When vacancy-trapped chlorine in ruthenium (space group P6<sub>3</sub>/mmc, no. 194) (Cl next to 9 Ru) is calculated with r2SCAN meta-GGA, the shortest chlorine-ruthenium distance is 2.30 angstrom and the Cl–vacancy distance (vacancy on the nearest ideal Ru site) is 0.55 angstrom.
We ran transition-state theory on ωB97M-V//r²SCAN+rVV10 on the reaction PhPO3H2 → C6H6O3P* + H* (by O-H scission, opening one of the surface's Si-O bonds; PhPO3H2 = phenylphosphonic acid) on amorphous SiO2 with 4.1 OH per nm² (1.45 nm² cell, gas at 10 Pa) (remark: r2SCAN+rVV10 missed its lab check on sticking probabilities; one patch of a glass that a learned potential made; the product can fall back, so it assumes a further step that takes 1 s; the slab has a lower form; with estimated vibrations) and found that its log10 of net reaction events per site per second at 150 °C, disregarding competing reactions is -4.6, its log10 of net reaction events per site per second at 250 °C, disregarding competing reactions is -4.2, its log10 of net reaction events per site per second at 350 °C, disregarding competing reactions is -5.9 and its log10 of net reaction events per site per second at 450 °C, disregarding competing reactions is -7.3.
We ran r²SCAN with HSE06 band edges on the point defect Al<sub>Ge</sub> in diamond-cubic germanium (remark: this method missed its lab check) and found that its highest stable charge state is 0.00 e and its lowest stable charge state is -1 e.
When Sc on Mg's site in MgZnO2 (space group Pmc21) (an ordered alloy) is calculated with HSE06 hybrid DFT, the distance between Sc and its nearest neighbor O in the +1 charge state is 1.98 angstrom and the Δr(Sc) from the lattice site, q = +1 is 0.04 angstrom.